Computed values

orthorhombic mercuric oxide, Se atom occupying a Hg lattice site, 1/16 substitution
functional: Hartree-Fock+SOC
calculated energy gap between occupied and unoccupied states: 7.639 eV